Computed values

Formula & Space group & System & Method & Remark & Result \\
\hline
clean W(110) & - & O atom (bonded to C, and to 2 W of the surface) of intact adsorbed CF3COOH, at a coverage of 0.88/nm² & RPBE ΔSCF on r2SCAN+rVV10 geometries & its lab check passed, but had no case like this & BE(O 1s) relative to the Fermi edge with single-line experimental calibration 531.74 eV \\
the reaction CH2CO* → CH2* + CO* on Ir(100) & - & - & r2SCAN+rVV10//rev-vdW-DF2 & the same calculation in rev-vdW-DF2 missed its lab check & E_a from the adsorbed reactant 0.62 eV; transition-state energy relative to the gas-phase reactant -2.13 eV \\
NaCl & Fm-3m & in tension along [111], other stresses relaxed & DFT (r2SCAN) & past the first instability in r2SCAN & Na-Cl bond length (most elongated bond of this type) under a tensile strain of 37.5% 3.146 Å; Na-Cl bond length (most elongated bond of this type) under a tensile strain of 40% 3.181 Å; Na-Cl bond length (most elongated bond of this type) under a tensile strain of 42.5% 3.215 Å; Na-Cl bond length (most elongated bond of this type) under a tensile strain of 45% 3.252 Å; Na-Cl bond length (most elongated bond of this type) under a tensile strain of 47.5% 3.290 Å; Na-Cl bond length (most elongated bond of this type) under a tensile strain of 50% 3.328 Å \\
Ge & Fd-3m & ordered alloy with Zn on 1 of 16 Ge sites, neutral Ge15Zn cell of symmetry F-43m & DFT (r2SCAN) & - & mean a-axis lattice parameter in terms of the host cell 5.678 Å \\
β-Si3N4(10-10) with 4.5 × 10¹⁴ NH2/cm² and 4.5 × 10¹⁴ NH/cm² & - & etch step (*N)3Si(NH2) + HF(g) + HF(g) → (*N)3SiF + HF(g) + NH3(g) (HF replacing NH2, with a second HF as the proton's relay), computational cell spanning 1.32 nm² in the surface plane & r2SCAN+rVV10 & a proton is already shared or passed in the adsorbed state & zero-point contribution to the pre-reaction co-adsorption energy of the two molecules 0.18 eV \\
Cl interstitial in amorphous In-Ga-Zn-O (In:Ga:Zn = 1:1:2) & - & Fermi energy at E_C, chemical potential set by ½Cl2 & DD-PBE0 & a learned potential made the glass; not checked against measurements & σ(E_f) over sites, q = -1 0.36 eV \\
bare Pt(111) & - & ordered monolayer of the phosphonic acid C6H6F9O3P (R-PO(OH)2 → RPO3H* + ½ H2, R = 1H,1H,2H,2H-perfluorohexyl), 2.5 molecules per nm², 1 per cell & optB88-vdW on rev-vdW-DF2 geometries & not checked against measurements & energy change per molecule on reaction of the gas with the uncoated surface (negative if energy is released) -1.54 eV \\
low quartz (SiO2) & - & phosphorus–sulfur complex (P_Si–S_O), ground-state configuration in each charge state & DD-r2SCAN & the pair may not be bound; not checked against measurements & (2+/+) defect level above the top of the valence band 1.67 eV; dε(+2/+1)/dP, referenced to the VBM 58 meV/GPa; linear pressure coefficient of E_CBM − ε(+2/+1) 71 meV/GPa \\
Zn2SnO4 (P4122) with Si on 6.25% of the Zn sites (1.5×10²¹ cm⁻³) & - & periodic array of neutral dopants, site beside 4 O, at the undoped r2SCAN lattice, site symmetry 2, no spin-orbit coupling & HSE06 on r2SCAN geometries & not checked against measurements; another form is close in energy, and other methods may prefer it & host-core-aligned shift of the valence band maximum (VBM) with doping -0.052 eV; spectral weight retained by the valence band edge 82 %; percentage contribution of silicon to the valence band maximum (VBM) 0.0 %; doping-induced conduction band edge shift (aligned at the host cores) -0.457 eV; unfolded spectral weight of the conduction band minimum 96 %; Si character at the bottom of the conduction band 1.5 % \\
4H-SiC & - & carbon-on-silicon antisite adjacent to a vanadium dopant on a silicon site, 4H polytype, charge -1, spin 1, on the quasi-cubic site of Si and the quasi-cubic site of Si, about C1 symmetry, nucleus: Si with 4 C at 1.83 to 1.90 Å, 3.11 Å from the atom with the most spin & hybrid DFT (HSE06) & - & integrated spin magnetization in the atom's Voronoi volume 0.010 electrons; N_s↑ − N_s↓ in the atom's PAW sphere 0.003 electrons; N_p↑ − N_p↓ in the atom's PAW sphere 0.004 electrons \\
rutile TiO2 & - & cobalt dopant on a titanium site (Co_Ti), charge +1, spin 1, about C1 symmetry, nucleus: O with 1 Co at 1.81 Å and 2 Ti at 2.21 to 2.23 Å, with the most spin, mean of 2 alike & hybrid DFT (HSE06) & this charge is never the stable one & isotropic ¹⁷O HFCC -28.2 MHz; uniaxial hyperfine constant b of the oxygen-17 nucleus (A∥ = a + 2b) -59.4 MHz; nuclear quadrupole coupling constant of ¹⁷O -10.8 MHz; electric field gradient asymmetry parameter 0.75; integrated spin magnetization in the atom's Voronoi volume 0.798 electrons; N_s↑ − N_s↓ in the atom's PAW sphere 0.013 electrons \\
a-InGaO (In:Ga = 2:1) & - & O atom (bonded to 3 In and 1 Ga at 2.10 to 2.22 Å), undefected host, quenched structure no. 5 & r2SCAN with semicore states & such values missed their lab check; a learned potential made the glass & oxygen-17 quadrupolar coupling C_Q -2.26 MHz \\